Calculated properties

Calculations on rhombohedral VNbTi₂N₄ in R3m with GFN1-xTB (tight binding) (remark: without LO-TO splitting) yield a highest optical phonon frequency at Γ of 502 cm^-1.